Computed values

| Crystal | Space group | Method | Mean Lu–neighbor distance (8 nearest neighbors) [Å] |
|---|---|---|---|
| YLu2Sc3Pd6 | Immm | PBEsol | 2.881 |